Computed values

Mn-decorated Σ27 (115)[1-10] STGB in face-centered cubic Cu, on Cu sites, solute coverage 1.0 atoms/nm² by r2SCAN + Landauer transport (remark: this method missed its lab check on pure metals' clean boundaries; may depend on the cell's size; what a magnetic solute adds depends strongly on the functional; may not be converged; the boundary changed form in its last relaxation) → spin-up channel area-specific resistance 0.247 fΩ m², specific resistance for spin-down electrons 0.333 fΩ m²